BiSbTe3 [Cm], Cm order with 56% unlike pairs by LAK (remark: doubtful: it includes the strain energy of another functional's geometry) -> relative energy taking the Cm atomic ordering with 41% unlike-species pairs as zero 0.550 meV atom⁻¹